{"compound": "hcp rhenium", "space_group": "P63/mmc, #194", "system": "+1.6% strain applied along the [1-100] axis", "method": "r2SCAN", "N(E) within ~0.2 eV of E_F [states/eV per atom]": 0.779, "total energy per atom referenced to zero strain [meV per atom]": 5.317, "tension-positive uniaxial stress [GPa]": 7.295}
{"compound": "alpha-WB", "space_group": "I41/amd", "system": "-3% biaxial strain in the (001) plane", "method": "PBEsol", "N(E) within ~0.2 eV of E_F [states/eV per atom]": 0.287}
{"compound": "CuNiRu", "space_group": "Fmm2, #42", "system": "P = 15 GPa", "method": "PBE", "N(E) within ~0.2 eV of E_F [states/eV per atom]": 1.296, "Fermi-surface average of v_F [10⁵ m/s]": 2.820}
{"compound": "Ru3VZr2Si3", "space_group": "Amm2, #38", "method": "rSCAN", "N(E) within ~0.2 eV of E_F [states/eV per atom]": 0.493, "degree of spin polarisation around E_F [%]": 31.23, "largest local magnetic moment (spin contribution) [μ_B]": 1.551}